PdMoO4 (P2/c) was studied in DFT-PBEsol, where its density of states within about 0.4 eV of the Fermi energy equals 0.462 states/eV per atom.

LuTi<sub>3</sub>C<sub>3</sub> (No. 9) was studied in TASK, where its density of states within about 0.4 eV of the Fermi energy equals 0.527 states/eV per atom.

Within DFT-PBEsol, Co<sub>2</sub>PtSiGe (No. 38) (at 6 GPa) is found to have a density of states within about 0.4 eV of the Fermi energy of 0.789 states/eV per atom and a largest local magnetic moment (spin contribution) of 0.807 μB.

Within SG4, Ti<sub>10</sub>Zn<sub>8</sub>AlGa (No. 139) is found to have a density of states within about 0.4 eV of the Fermi energy of 0.956 states/eV per atom.

Within OFR2, FeGaIn (No. 47) (spins ferromagnetic) is found to have a density of states within about 0.4 eV of the Fermi energy of 0.655 states/eV per atom, a spin polarization near the Fermi level of -17.76 % and a largest local magnetic moment (spin contribution) of 1.317 μB.

Au<sub>12</sub>Bi<sub>3</sub>Sb (No. 42) was studied in DFT-PBEsol, where its density of states within about 0.4 eV of the Fermi energy equals 0.365 states/eV per atom.

Within SOGGA, V<sub>6</sub>MnCo (No. 38) is found to have a density of states within about 0.4 eV of the Fermi energy of 0.940 states/eV per atom.

CoFe<sub>6</sub>Ni<sub>7</sub> (No. 123) (at 1.5 GPa) was studied in DFT-PBEsol, where its density of states within about 0.4 eV of the Fermi energy equals 0.893 states/eV per atom, its spin polarization near the Fermi level equals -31.90 % and its largest local magnetic moment (spin contribution) equals 2.499 μB.

In3AsSb2 (P-3m1) (P3m1 order with 17% unlike pairs) was studied in PBEsol+D3(BJ) (remark: doubtful: a label or description may not fit the structure that was computed), where its density of states within about 0.4 eV of the Fermi energy equals 0.541 states/eV per atom.

Sr<sub>2</sub>Co<sub>2</sub>In (No. 71) (spins alternating (001) planes) was studied in DFT-r2SCAN, where its density of states within about 0.4 eV of the Fermi energy equals 0.641 states/eV per atom, its largest local magnetic moment (spin contribution) equals 1.915 μB and its relative energy (reference: run with ferromagnetic initial moments) equals 10.04 meV per Co atom.

Lu<sub>3</sub>ZrRu<sub>4</sub> (No. 12) was studied in BLYP, where its density of states within about 0.4 eV of the Fermi energy equals 0.735 states/eV per atom.

TiMoSeTe<sub>3</sub> (No. 187) was studied in DFT-HSE06, where its density of states within about 0.4 eV of the Fermi energy equals 0.241 states/eV per atom.

Cr<sub>4</sub>Al<sub>23</sub> (No. 194) was studied in DFT-PBEsol, where its density of states within about 0.4 eV of the Fermi energy equals 0.505 states/eV per atom, its Hill shear modulus equals 59.62 GPa, its Hill-averaged Young's modulus equals 150.8 GPa, its elastic stiffness constant C<sub>11</sub> equals 189.7 GPa, its elastic stiffness constant C<sub>12</sub> equals 62.39 GPa and its elastic stiffness constant C<sub>13</sub> equals 61.25 GPa.

Within DFT-PBEsol, TiMo<sub>2</sub>Co (No. 44) (spins up-up-down-down) is found to have a density of states within about 0.4 eV of the Fermi energy of 1.011 states/eV per atom, a largest local magnetic moment (spin contribution) of 1.008 μB and a relative energy vs. the run started with all spins parallel of -3.586 meV per Co atom.

Within v2-sregTM, Ba<sub>3</sub>Au<sub>2</sub>Zn<sub>2</sub>P<sub>4</sub> (No. 164) (at 2 GPa) is found to have a density of states within about 0.4 eV of the Fermi energy of 0.183 states/eV per atom.

Ta<sub>3</sub>Co<sub>4</sub>Ge<sub>4</sub> (No. 71) was studied in DFT-PBEsol, where its density of states within about 0.4 eV of the Fermi energy equals 0.597 states/eV per atom.